DFT results

Crystal & Case & Theory & Result \\
\hline
Sc-alloyed AlN in the layered hexagonal phase (layers held flat, 25% Sc on cation sites, ordered in full columns along c) & supercell of Al$_{36}$Sc$_{12}$N$_{48}$, σ$_{ij}$ = 0 for all components & r²SCAN+rVV10 & average QTAIM atomic charge of Al 2.51 e; average QTAIM atomic charge of Sc 1.89 e; average QTAIM atomic charge of N -2.36 e \\
Al-doped monoclinic HfO$_{2}$ (P21/c) with Al on 12.5% of cation sites and charge-compensating vacancies on 3.12% of O sites & 0% biaxial strain relative to the polar phase's (111) plane, lowest-energy orientation for this phase, one Hf$_{28}$Al$_{4}$O$_{62}$ SQS cell & r²SCAN+rVV10 & average QTAIM atomic charge of Al 2.59 e; average QTAIM atomic charge of Hf 2.72 e; average QTAIM atomic charge of O -1.40 e \\